Computed values

We ran hybrid DFT (HSE06) on Pd at the Mg position (Pd_Mg) in B1 MgO (charge 0, spin 1, about Oh symmetry, nucleus: Mg with 6 O at 2.10 to 2.11 Å, 2.98 Å from the atom with the most spin, mean of 12 alike) and found that its quadrupole coupling eQVzz/h of ²⁵Mg is 1.36 MHz, its field-gradient asymmetry η is 0.14 and its net spin on the atom (in its Voronoi cell) is -0.003 electrons.
When the complex formed by Mg at the B position and antisite N on the B sublattice (Mg_B–N_B) in h-BN (at the measured lattice, charge +2, spin 1/2, about C1 symmetry, nucleus: Mg with 4 N at 1.94 to 2.11 Å, part of the defect, 1.97 Å from the atom with the most spin) is calculated with PBEsol on HSE06 geometries, the quadrupole coupling eQVzz/h of ²⁵Mg is -12.7 MHz and the net spin on the atom (in its Voronoi cell) is 0.004 electrons.